Relaxed structures from a DFT study of these cases:
- bis(ethylcyclopentadienyl)ruthenium adsorbed on a full inhibitor layer of butylphosphonic acid (bound by BuPO3H2 → PC4H10O3* + H*; 2.8 per nm²) on wurtzite CoO(0001) with 5.7 bridging OH per nm² (a model of cobalt's native oxide)
- the reaction [C4H9O3P]H* + Ru(EtCp)2 → [C4H9O3P]Ru(EtCp)* + EtCpH (Ru(EtCp)2 = bis(ethylcyclopentadienyl)ruthenium) at a full inhibitor layer of butylphosphonic acid (bound by BuPO3H2 → PC4H10O3* + H*; 2.8 per nm²) on wurtzite CoO(0001) with 5.7 bridging OH per nm² (a model of cobalt's native oxide)
- the reaction O-H* + Ru(EtCp)2 → O-Ru(EtCp)* + EtCpH (Ru(EtCp)2 = bis(ethylcyclopentadienyl)ruthenium) at a full inhibitor layer of butylphosphonic acid (bound by BuPO3H2 → PC4H10O3* + H*; 2.8 per nm²) on wurtzite CoO(0001) with 5.7 bridging OH per nm² (a model of cobalt's native oxide)
- bis(ethylcyclopentadienyl)ruthenium adsorbed on a full inhibitor layer of butylphosphonic acid (bound by BuPO3H2 → PC4H10O3* + H*; 2.8 per nm²), less one molecule per cell, on wurtzite CoO(0001) with 5.7 bridging OH per nm² (a model of cobalt's native oxide)
- the reaction Ru(EtCp)2 → C14H17Ru* + H* (by C-H scission, and then H2O leaves to the gas; Ru(EtCp)2 = bis(ethylcyclopentadienyl)ruthenium) at a full inhibitor layer of butylphosphonic acid (bound by BuPO3H2 → PC4H10O3* + H*; 2.8 per nm²), less one molecule per cell, on wurtzite CoO(0001) with 5.7 bridging OH per nm² (a model of cobalt's native oxide)
- the reaction O-H* + Ru(EtCp)2 → O-Ru(EtCp)* + EtCpH (Ru(EtCp)2 = bis(ethylcyclopentadienyl)ruthenium) at a full inhibitor layer of butylphosphonic acid (bound by BuPO3H2 → PC4H10O3* + H*; 2.8 per nm²), less one molecule per cell, on wurtzite CoO(0001) with 5.7 bridging OH per nm² (a model of cobalt's native oxide)
- the reaction [C4H9O3P]* + Ru(EtCp)2 → EtCp* + [C4H9O3P]Ru(EtCp)* (Ru(EtCp)2 = bis(ethylcyclopentadienyl)ruthenium) at a full inhibitor layer of butylphosphonic acid (bound by BuPO3H2 → PC4H10O3* + H*; 2.8 per nm²), less one molecule per cell, on wurtzite CoO(0001) with 5.7 bridging OH per nm² (a model of cobalt's native oxide)

They can include metastable forms and reference structures, such as a clean host or a free molecule. Learned potentials proposed many of the starting structures, and made any amorphous part.

A slab (C12Co48H49O65P3), relaxed in r2SCAN+rVV10 with the first 40 atoms held:
177
Lattice="12.7368 0 0 -6.3684 11.0304 0 0 0 27.5" pbc="T T F"
H 1.754 0.906 6
H 8.122 0.905 6.001
H 0.161 3.662 6
H 6.529 3.664 6.001
H -1.429 6.42 6.001
H 4.937 6.42 6
H -3.023 9.176 6.001
H 3.343 9.177 6.001
O 1.616 0.841 6.953
O 7.983 0.842 6.953
O 4.662 0.851 7.036
O 11.029 0.853 7.035
O 0.023 3.599 6.952
O 3.07 3.609 7.035
O 6.391 3.6 6.953
O 9.437 3.61 7.036
O -1.568 6.356 6.953
O 1.477 6.366 7.035
O 4.799 6.357 6.953
O 7.845 6.368 7.035
O -3.161 9.113 6.953
O -0.115 9.124 7.035
O 3.206 9.114 6.953
O 6.253 9.125 7.036
Co -0.131 1.685 7.573
Co 6.237 1.686 7.574
Co -1.722 4.443 7.574
Co 4.645 4.444 7.574
Co -3.314 7.199 7.574
Co 3.053 7.201 7.574
Co -4.906 9.958 7.574
Co 1.461 9.959 7.574
Co 3.227 1.888 7.74
Co 9.595 1.89 7.74
Co 1.635 4.645 7.739
Co 8.002 4.647 7.74
Co 0.044 7.403 7.741
Co 6.411 7.405 7.739
Co -1.549 10.16 7.74
Co 4.818 10.162 7.739
O -0.035 1.876 9.526
O 6.333 1.856 9.528
O 4.723 4.518 9.53
O -1.645 4.607 9.542
O -3.215 7.349 9.537
O 3.119 7.353 9.525
O -4.814 10.125 9.539
O 1.547 10.121 9.538
O 3.107 1.81 9.679
O 9.481 1.88 9.677
O 1.542 4.586 9.693
O 7.925 4.584 9.695
O -0.008 7.291 9.689
O 6.298 7.355 9.655
O -1.598 10.062 9.675
O 4.726 10.099 9.668
Co 4.687 6.375 10.132
Co 4.75 0.914 10.202
Co 7.889 0.917 10.232
Co 11.114 0.955 10.209
Co -3.248 9.176 10.212
Co 3.11 9.168 10.218
Co 1.483 0.912 10.269
Co -0.09 3.693 10.307
Co 3.129 3.665 10.325
Co 6.309 3.661 10.269
Co -1.646 6.415 10.287
Co 7.916 6.458 10.257
Co 0.009 9.139 10.299
Co 6.343 9.205 10.274
Co 9.55 3.721 10.374
Co 1.594 6.416 10.393
O 4.777 6.208 12.034
O 4.747 0.889 12.143
O 11.019 0.923 12.132
O 1.475 0.889 12.246
O 7.912 0.899 12.195
O -0.112 3.644 12.226
O -1.649 6.463 12.227
O 7.813 6.518 12.199
O -3.197 9.219 12.177
O 3.174 9.153 12.182
O 6.32 9.182 12.224
O 3.099 3.587 12.288
O 6.387 3.626 12.25
O 9.532 3.754 12.344
O 1.737 6.439 12.332
O 0.01 9.087 12.255
Co 3.131 1.735 12.823
Co -0.13 1.838 12.826
Co 6.341 1.797 12.842
Co 4.743 4.46 12.832
Co 3.357 7.321 12.819
Co 6.186 7.336 12.844
Co -3.254 7.368 12.757
Co -4.821 10.071 12.815
Co -1.571 10.079 12.768
Co 1.6 10.074 12.764
Co 4.723 10.132 12.832
Co 9.482 1.893 12.856
Co 7.911 4.684 12.868
Co 0.025 7.263 13.036
Co 1.549 4.52 13.086
Co -1.614 4.685 13.189
O 0.082 5.459 14.049
O 4.767 7.555 14.247
O -0.673 1.84 14.75
O -3.669 7.441 14.711
O 3.35 1.241 14.803
O 9.565 1.347 14.765
O 5.87 1.712 14.771
O 4.46 4.952 14.764
O 7.828 5.202 14.787
H 4.598 5.929 14.83
H 4.768 8.344 14.809
O -4.613 9.937 14.827
O 1.57 10.265 14.783
O -1.353 10.37 14.774
O 4.852 10.46 14.771
O 1.581 3.348 14.879
H 8.435 0.08 14.952
H 0.745 2.861 15.047
O -2.385 5.306 15.032
H 0.098 5.467 15.01
O -0.647 7.806 14.969
H -4.181 9.068 15.01
H 0.643 10.396 15.044
H 2.301 2.72 15.074
H -1.332 7.136 15.143
H -1.059 8.685 15.086
H -4.01 10.663 15.073
P 10.966 0.87 15.237
P 4.751 0.783 15.263
P 9.03 6.009 15.317
H 5.05 4.526 15.458
H 6.207 3.003 15.923
H 6.897 4.361 15.944
O 6.19 3.855 16.405
C 10.939 0.898 17.031
C 4.808 0.794 17.056
H 6.964 0.813 17.12
C 8.793 6.238 17.084
H 9.54 2.524 17.226
H -1.523 3.03 17.242
H 7.82 6.727 17.196
H -2.67 7.979 17.154
H -0.117 10.245 17.315
H 10.241 0.117 17.35
H 3.971 0.196 17.433
H 11.932 0.601 17.381
H 4.637 1.828 17.367
C 6.142 0.267 17.598
C 10.532 2.255 17.607
H 8.713 5.252 17.552
H -1.896 6.494 17.681
C -2.831 7.061 17.735
H -4.051 9.357 18.745
H 7.529 8.048 18.969
C 6.282 0.404 19.113
C 10.519 2.254 19.131
H 7.147 2.389 19.052
C -3.122 7.448 19.184
C -4.259 8.453 19.324
H 5.426 2.391 19.401
H 9.106 3.875 19.407
H -1.944 4.391 19.365
H 0.823 10.908 19.419
H 9.828 1.48 19.485
H 11.511 1.97 19.501
C 6.357 1.852 19.583
H -2.212 7.871 19.621
H -0.919 10.919 19.605
C 10.12 3.603 19.712
H -3.35 6.546 19.762
H -4.401 8.749 20.365
H 6.566 1.908 20.652
H 10.145 3.597 20.804

A slab (C12Co48H49O65P3), relaxed in r2SCAN+rVV10 with the first 40 atoms held:
177
Lattice="12.7368 0 0 -6.3684 11.0304 0 0 0 27.5" pbc="T T F"
H 1.754 0.906 6
H 8.122 0.905 6.001
H 0.161 3.662 6
H 6.529 3.664 6.001
H -1.429 6.42 6.001
H 4.937 6.42 6
H -3.023 9.176 6.001
H 3.343 9.177 6.001
O 1.616 0.841 6.953
O 7.983 0.842 6.953
O 4.662 0.851 7.036
O 11.029 0.853 7.035
O 0.023 3.599 6.952
O 3.07 3.609 7.035
O 6.391 3.6 6.953
O 9.437 3.61 7.036
O -1.568 6.356 6.953
O 1.477 6.366 7.035
O 4.799 6.357 6.953
O 7.845 6.368 7.035
O -3.161 9.113 6.953
O -0.115 9.124 7.035
O 3.206 9.114 6.953
O 6.253 9.125 7.036
Co -0.131 1.685 7.573
Co 6.237 1.686 7.574
Co -1.722 4.443 7.574
Co 4.645 4.444 7.574
Co -3.314 7.199 7.574
Co 3.053 7.201 7.574
Co -4.906 9.958 7.574
Co 1.461 9.959 7.574
Co 3.227 1.888 7.74
Co 9.595 1.89 7.74
Co 1.635 4.645 7.739
Co 8.002 4.647 7.74
Co 0.044 7.403 7.741
Co 6.411 7.405 7.739
Co -1.549 10.16 7.74
Co 4.818 10.162 7.739
O 6.344 1.844 9.523
O -0.034 1.873 9.527
O 4.719 4.524 9.528
O -1.642 4.599 9.538
O -3.218 7.35 9.538
O 3.109 7.355 9.528
O -4.8 10.116 9.537
O 1.547 10.12 9.544
O 3.11 1.826 9.681
O 9.482 1.864 9.677
O 1.543 4.6 9.695
O 7.936 4.594 9.688
O -0.008 7.296 9.692
O 6.288 7.349 9.654
O -1.598 10.062 9.678
O 4.722 10.092 9.669
Co 4.674 6.38 10.142
Co 4.752 0.917 10.193
Co 11.116 0.946 10.215
Co 6.317 3.662 10.231
Co -3.239 9.171 10.23
Co 3.106 9.165 10.235
Co 1.491 0.907 10.252
Co 7.893 0.91 10.251
Co -0.083 3.695 10.303
Co 3.125 3.68 10.336
Co -1.646 6.411 10.274
Co 7.91 6.464 10.259
Co 0.009 9.141 10.31
Co 6.347 9.202 10.26
Co 9.551 3.708 10.358
Co 1.59 6.427 10.416
O 4.746 6.221 12.045
O 4.741 0.909 12.133
O 11.033 0.905 12.141
O 1.494 0.862 12.226
O 7.922 0.907 12.225
O 6.403 3.62 12.193
O -0.093 3.655 12.225
O -1.661 6.43 12.209
O 7.802 6.52 12.203
O 3.158 9.146 12.2
O -3.166 9.192 12.202
O 6.343 9.188 12.205
O 3.081 3.628 12.306
O 9.509 3.717 12.32
O 0.007 9.101 12.27
O 1.708 6.464 12.36
Co -0.099 1.835 12.781
Co 3.12 1.762 12.796
Co 6.341 1.806 12.829
Co 4.759 4.47 12.775
Co 7.908 4.677 12.839
Co -3.253 7.332 12.757
Co 6.176 7.351 12.849
Co -4.796 10.05 12.813
Co -1.565 10.11 12.783
Co 1.596 10.079 12.792
Co 4.728 10.102 12.831
Co 9.509 1.873 12.883
Co 3.337 7.321 12.898
Co 1.522 4.57 13.111
Co -0.025 7.278 13.059
Co -1.634 4.646 13.165
O 0.01 5.497 14.066
O 4.788 7.612 14.208
O -0.546 1.824 14.716
O 5.746 1.937 14.738
O 3.285 1.256 14.778
O 9.688 1.369 14.826
O 5.052 4.49 14.798
O 7.715 5.197 14.769
O -3.501 7.267 14.753
H 4.808 8.381 14.794
O -4.548 9.823 14.825
O 1.593 10.33 14.812
O -1.259 10.534 14.764
O 4.937 10.461 14.756
O 1.612 3.439 14.91
O -0.819 7.915 14.934
H 8.523 0.097 14.993
H 2.304 2.764 15.048
H 5.358 3.564 14.966
O -2.516 4.951 14.983
H 5.838 5.04 14.984
H -0.043 5.546 15.024
H -1.733 7.561 15.002
H -4.096 8.969 15.012
H 0.766 2.961 15.052
H -0.927 8.877 15.07
H 0.68 10.542 15.074
H -3.982 10.566 15.101
P 11.105 0.87 15.244
P 4.716 0.917 15.252
P 9.025 5.819 15.32
H 8.773 2.416 16.065
H 7.748 3.523 16.074
O 8.152 2.869 16.661
H 7.392 7.647 16.883
C 4.745 0.938 17.042
C 11.206 0.89 17.032
H 0.625 0.93 17.058
H 6.891 0.988 17.111
C 8.823 6.03 17.092
H 6.67 6.073 17.133
H 6.301 10.357 17.188
H 11.031 1.923 17.346
H 4.558 1.975 17.343
H 3.902 0.343 17.41
H 10.382 0.285 17.427
H -3.06 6.618 17.444
C 7.501 6.713 17.448
H -0.169 10.412 17.398
C -0.183 0.359 17.531
C 6.079 0.451 17.61
H 8.887 5.04 17.55
H 5.83 8.521 18.732
C 7.368 7.007 18.937
C -0.026 0.432 19.048
H 5.207 6.901 19.027
C 6.207 0.692 19.109
H 8.359 0.857 19.128
H 0.905 2.389 19.087
H 8.165 7.694 19.243
H 6.048 1.757 19.307
C 6.008 7.597 19.285
H -5.498 10.902 19.334
H -0.829 2.428 19.398
H 1.399 10.251 19.437
H 7.528 6.082 19.501
H 5.5 10.952 19.527
H 5.417 0.153 19.644
C 7.578 0.279 19.628
C 0.085 1.858 19.576
H 5.926 7.824 20.349
H 7.67 0.447 20.702
H 0.273 1.869 20.65

A slab (C26Co48H67O65P3Ru), relaxed in r2SCAN+rVV10 with the first 40 atoms held:
210
Lattice="12.7368 0 0 -6.3684 11.0304 0 0 0 30" pbc="T T F"
H 1.754 0.906 6
H 8.122 0.905 6.001
H 0.161 3.662 6
H 6.529 3.664 6.001
H -1.429 6.42 6.001
H 4.937 6.42 6
H -3.023 9.176 6.001
H 3.343 9.177 6.001
O 1.616 0.841 6.953
O 7.983 0.842 6.953
O 4.662 0.851 7.036
O 11.029 0.853 7.035
O 0.023 3.599 6.952
O 3.07 3.609 7.035
O 6.391 3.6 6.953
O 9.437 3.61 7.036
O -1.568 6.356 6.953
O 1.477 6.366 7.035
O 4.799 6.357 6.953
O 7.845 6.368 7.035
O -3.161 9.113 6.953
O -0.115 9.124 7.035
O 3.206 9.114 6.953
O 6.253 9.125 7.036
Co -0.131 1.685 7.573
Co 6.237 1.686 7.574
Co -1.722 4.443 7.574
Co 4.645 4.444 7.575
Co -3.314 7.199 7.574
Co 3.053 7.201 7.575
Co -4.906 9.958 7.574
Co 1.461 9.959 7.574
Co 3.227 1.888 7.74
Co 9.595 1.89 7.74
Co 1.635 4.645 7.739
Co 8.002 4.647 7.74
Co 0.044 7.403 7.741
Co 6.411 7.405 7.74
Co -1.549 10.16 7.74
Co 4.818 10.162 7.739
O 6.34 1.845 9.523
O -0.023 1.867 9.519
O -1.641 4.607 9.531
O 3.141 7.339 9.539
O -3.236 7.351 9.528
O -4.823 10.127 9.536
O 1.571 10.099 9.544
O 4.728 4.59 9.557
O 3.122 1.837 9.68
O 9.489 1.872 9.674
O 1.547 4.567 9.676
O 7.937 4.575 9.684
O -0.038 7.306 9.675
O 6.253 7.329 9.671
O -1.599 10.064 9.678
O 4.701 10.076 9.67
Co 4.751 0.917 10.2
Co 7.899 0.898 10.218
Co 11.123 0.936 10.177
Co 6.306 3.667 10.228
Co 7.897 6.451 10.227
Co -3.254 9.177 10.197
Co 1.504 0.918 10.256
Co -0.086 3.689 10.284
Co 3.145 3.691 10.33
Co -1.662 6.418 10.27
Co 1.577 6.417 10.33
Co 4.659 6.402 10.327
Co 0.016 9.145 10.306
Co 3.11 9.129 10.288
Co 6.331 9.19 10.252
Co 9.562 3.716 10.357
O 4.73 0.896 12.144
O 11.071 0.919 12.104
O 1.536 0.912 12.228
O 7.946 0.893 12.182
O 6.413 3.589 12.194
O -0.106 3.661 12.194
O -1.706 6.45 12.197
O 1.631 6.424 12.234
O 7.786 6.455 12.169
O -3.218 9.198 12.158
O 6.319 9.204 12.205
O 3.159 3.668 12.301
O 9.556 3.743 12.327
O 4.679 6.362 12.294
O 0.03 9.114 12.259
O 3.182 9.081 12.262
Co -3.304 7.353 12.747
Co -1.583 10.066 12.726
Co 3.152 1.81 12.841
Co 6.349 1.76 12.789
Co -0.079 1.859 12.773
Co 9.53 1.881 12.801
Co 4.816 4.515 12.818
Co 7.936 4.635 12.842
Co -4.813 10.098 12.784
Co 1.626 10.065 12.811
Co 4.708 10.133 12.794
Co 6.24 7.372 12.873
Co -0.018 7.251 13.001
Co 1.546 4.57 13.065
Co -1.602 4.685 13.164
Co 3.109 7.301 13.151
O 0.051 5.452 14.047
O 9.744 1.446 14.727
O -0.489 1.816 14.725
O 1.606 3.312 14.748
O -3.909 7.416 14.671
O -1.601 10.299 14.726
O 4.93 10.488 14.741
O 3.39 1.368 14.84
O 5.933 1.511 14.793
O 5.333 4.187 14.778
O 7.783 5.082 14.818
O -0.969 7.768 14.764
O 5.733 7.869 14.778
O -4.712 9.931 14.812
O 1.595 10.609 14.766
H 7.158 0.11 14.901
H 8.689 0.265 14.865
H 5.544 3.242 14.929
O -2.464 5.391 14.949
H 5.674 8.841 14.914
H 2.34 2.735 15.031
H 0.776 2.826 14.964
H 6.172 4.662 14.995
H 0.152 5.546 15.001
H -1.58 7.034 14.972
H -1.362 8.637 14.974
H -4.331 9.035 14.995
C 2.702 7.04 15.089
H 4.868 7.546 15.137
H -4.088 10.607 15.118
P 11.113 0.909 15.218
P 4.701 0.696 15.277
P 8.926 6.009 15.307
H 3.6 5.008 15.423
C 2.88 5.75 15.718
H 1.303 8.672 15.736
C 1.677 7.675 15.893
H 7.848 3.587 16.105
H 7.13 2.261 16.156
O 7.533 2.921 16.736
C 1.97 5.584 16.8
C 1.201 6.783 16.914
C 11.046 0.934 17.004
H 9.909 2.757 17.024
H 5.394 9.276 17.011
H -0.202 9.97 16.975
C 4.787 0.597 17.069
C 8.841 6.195 17.106
H -2.966 8.142 17.065
H 10.254 0.221 17.254
H 6.93 0.478 17.333
H -0.873 6.835 17.339
Ru 3.3 7.231 17.26
H -4.698 8.186 17.344
H 3.885 0.07 17.405
H 11.978 0.524 17.406
H 1.875 4.704 17.419
H 6.147 6.729 17.435
H 4.737 1.615 17.466
H -1.155 2.965 17.532
H -3.072 5.593 17.504
H 7.923 5.724 17.466
C -0.319 10.895 17.547
C 10.714 2.3 17.604
C -3.782 7.642 17.6
C 4.95 8.595 17.718
H 4.46 4.215 17.763
C 0.073 7.003 17.872
C 5.357 7.244 17.956
H 0.061 8.051 18.181
H 6.126 4.459 18.266
C 5.117 4.266 18.635
C 3.862 8.885 18.594
H 3.335 9.822 18.68
H -0.021 5.05 18.819
H 8.844 3.8 19.046
C 4.531 6.694 18.986
C -0.324 10.557 19.037
H 9.46 1.419 19.098
C 10.255 2.174 19.054
H 5.145 3.292 19.12
C 0.128 6.096 19.096
C -3.512 7.745 19.101
H -2.546 7.275 19.311
H -1.145 9.864 19.25
H 0.6 10.011 19.256
C 3.605 7.716 19.368
H -3.399 8.804 19.358
C 9.718 3.481 19.619
H -2.27 4.276 19.567
C 4.641 5.338 19.602
H 1.099 6.174 19.589
H 6.708 1.484 19.691
H 11.075 1.793 19.675
H 8.029 6.061 19.789
H -0.644 6.357 19.821
H 7.186 7.61 19.836
C 5.947 0.742 19.947
H 4.971 1.225 19.865
H 3.666 5.065 20.019
C 8.153 7.128 19.99
H 2.85 7.619 20.134
H 5.332 5.391 20.454
H 9.418 3.376 20.663
H 6.083 0.462 20.993
H 8.419 7.231 21.044

A slab (C26Co48H67O65P3Ru), relaxed in r2SCAN+rVV10 with the first 40 atoms held:
210
Lattice="12.7368 0 0 -6.3684 11.0304 0 0 0 30" pbc="T T F"
H 1.754 0.906 6
H 8.122 0.905 6.001
H 0.161 3.662 6
H 6.529 3.664 6.001
H -1.429 6.42 6.001
H 4.937 6.42 6
H -3.023 9.176 6.001
H 3.343 9.177 6.001
O 1.616 0.841 6.953
O 7.983 0.842 6.953
O 4.662 0.851 7.036
O 11.029 0.853 7.035
O 0.023 3.599 6.952
O 3.07 3.609 7.035
O 6.391 3.6 6.953
O 9.437 3.61 7.036
O -1.568 6.356 6.953
O 1.477 6.366 7.035
O 4.799 6.357 6.953
O 7.845 6.368 7.035
O -3.161 9.113 6.953
O -0.115 9.124 7.035
O 3.206 9.114 6.953
O 6.253 9.125 7.036
Co -0.131 1.685 7.573
Co 6.237 1.686 7.574
Co -1.722 4.443 7.574
Co 4.645 4.444 7.575
Co -3.314 7.199 7.574
Co 3.053 7.201 7.575
Co -4.906 9.958 7.574
Co 1.461 9.959 7.574
Co 3.227 1.888 7.74
Co 9.595 1.89 7.74
Co 1.635 4.645 7.739
Co 8.002 4.647 7.74
Co 0.044 7.403 7.741
Co 6.411 7.405 7.74
Co -1.549 10.16 7.74
Co 4.818 10.162 7.739
O 6.348 1.846 9.522
O -0.027 1.855 9.526
O -1.64 4.59 9.532
O 4.721 4.584 9.549
O -3.221 7.342 9.528
O 3.136 7.337 9.541
O -4.806 10.119 9.534
O 1.561 10.093 9.55
O 3.108 1.856 9.681
O 9.493 1.853 9.668
O 1.525 4.584 9.678
O 7.934 4.575 9.68
O -0.027 7.319 9.678
O 6.274 7.331 9.673
O -1.61 10.058 9.676
O 4.689 10.068 9.675
Co 4.743 0.919 10.162
Co 7.904 0.892 10.224
Co 11.12 0.927 10.195
Co 6.302 3.671 10.222
Co 7.916 6.445 10.231
Co -3.25 9.162 10.219
Co 6.338 9.2 10.236
Co 1.505 0.907 10.258
Co -0.086 3.678 10.298
Co 3.125 3.717 10.334
Co 9.553 3.696 10.342
Co -1.643 6.407 10.255
Co 4.666 6.401 10.292
Co 3.097 9.123 10.302
Co 0.002 9.152 10.323
Co 1.575 6.425 10.362
O 4.701 0.902 12.099
O 11.053 0.904 12.125
O 1.543 0.852 12.231
O 7.961 0.902 12.188
O -0.083 3.624 12.216
O 6.39 3.614 12.185
O -1.639 6.412 12.181
O 7.833 6.455 12.18
O -3.205 9.135 12.183
O 6.328 9.23 12.189
O 3.113 3.728 12.301
O 9.519 3.695 12.298
O 4.717 6.353 12.251
O 1.625 6.451 12.265
O 3.141 9.06 12.284
O -0.014 9.156 12.281
Co 6.331 1.768 12.715
Co -0.068 1.812 12.77
Co 3.122 1.853 12.758
Co 4.789 4.52 12.842
Co -3.229 7.283 12.753
Co 6.264 7.382 12.794
Co -4.785 10.05 12.837
Co -1.626 10.107 12.762
Co 1.602 10.08 12.826
Co 4.683 10.102 12.762
Co 9.535 1.863 12.878
Co 7.925 4.63 12.852
Co -1.604 4.629 13.115
Co 1.501 4.613 13.116
Co -0.027 7.312 13.053
Co 3.165 7.248 13.15
O -0.011 5.544 14.047
O 5.941 1.523 14.682
O -0.428 1.615 14.717
O 3.423 1.719 14.738
O -3.372 7.106 14.748
O 5.911 7.87 14.715
O 4.885 10.339 14.737
H 7.109 0.316 14.846
O 9.788 1.357 14.819
O 1.444 3.381 14.8
O 5.356 4.211 14.796
O 7.818 5.103 14.834
H 5.698 8.827 14.839
O -4.464 9.655 14.829
O -1.862 10.473 14.768
O 1.455 10.667 14.777
H 8.637 0.19 14.925
H 5.641 3.274 14.889
O -2.437 4.742 14.942
O -0.822 7.993 14.894
H 0.642 2.834 14.958
H 2.204 2.803 15.017
H 6.173 4.724 14.993
H 0.013 5.565 15.009
H -1.732 7.626 14.979
H -4.358 8.688 14.963
H -0.933 8.95 15.047
H -3.549 9.992 14.977
C 2.908 6.963 15.107
H 5.129 7.429 15.141
P 11.159 0.758 15.246
P 4.626 0.916 15.226
P 9.175 5.674 15.337
H 3.336 4.782 15.439
C 2.819 5.671 15.754
H 1.968 8.881 15.806
H 7.811 3.531 15.976
C 2.126 7.826 15.961
H 8.607 2.258 16.054
O 7.944 2.763 16.551
H 6.532 6.469 16.781
C 1.961 5.738 16.892
C 11.224 0.756 17.036
C 4.705 0.979 17.013
C 1.528 7.091 17.034
C 9.167 5.858 17.138
H 5.801 9.046 17.104
H 0.125 10.79 17.082
Ru 3.703 6.992 17.227
H -4.438 7.843 17.196
H 12.146 0.239 17.324
H 5.124 1.96 17.258
H -0.702 2.735 17.321
H 10.283 2.684 17.31
H -2.691 7.822 17.31
H 10.39 0.135 17.386
H 3.682 0.951 17.403
H 1.689 4.911 17.532
H 8.326 5.288 17.544
H -2.666 5.352 17.49
C 5.856 6.846 17.532
H -1.355 9.938 17.474
C -3.598 7.301 17.64
H -0.461 7.458 17.623
C -0.824 10.883 17.622
C 11.171 2.151 17.66
C 5.463 8.212 17.698
H 5.82 4.146 17.846
C 0.548 7.635 18.02
H 0.671 8.72 18.056
H 3.449 3.823 18.531
C 5.208 6.055 18.527
H 6.799 2.014 18.836
C 5.452 4.6 18.772
C 4.558 8.273 18.797
H 7.909 0.667 18.94
C 5.838 0.072 19.106
C 11.152 2.095 19.183
C -3.709 7.379 19.157
H 4.087 9.163 19.187
H -4.606 9.346 19.226
C 6.972 1.063 19.341
C 4.238 3.836 19.285
C 4.396 6.946 19.301
H 0.598 5.97 19.419
C 0.648 7.06 19.427
H -2.844 9.357 19.359
H 10.328 1.448 19.506
H -0.664 1.624 19.545
H 4.501 2.807 19.532
H 10.027 3.912 19.517
H -0.962 4.153 19.474
H 6.271 4.503 19.498
H 8.119 6.854 19.471
H 4.924 0.41 19.609
H -2.865 6.845 19.61
H -0.272 10.143 19.566
C -3.749 8.818 19.652
C -1.752 3.474 19.807
H 1.593 7.345 19.891
H 3.778 6.663 20.139
H -0.169 7.424 20.055
H 3.83 4.297 20.187
H 7.116 1.26 20.405
H -3.831 8.87 20.739
H -1.718 3.432 20.897
